Calculated properties

When MgGeP2 (space group I-42d) (type: NaFeO2) is calculated with the relaxation of a second structure type (LDA), the volumetric change ΔV/V on adopting the α-NaFeO2 structure type is -20.0 % and the DFT band gap change on transformation to the α-NaFeO2-type structure is -1.24 eV.